Calculated properties

| compound | space group | functional | frequency of the lowest Γ-point optical mode (negative values denote imaginary frequencies) [cm-1] |
|---|---|---|---|
| TiSiC2 | P3m1, No. 156 | PET-MAD-S 1.6 (machine-learned potential) | 235.9 |
| Ga2Al5 | C2/m, No. 12 | PET-OMAD-S (machine-learned potential) | 59.55 |
| LaRh3Si2 | P6/mmm, No. 191 | vdW-DF | 49.50 |
| WC-type molybdenum monocarbide | - | PET-MAD-S 1.6 (machine-learned potential) | 506.3 |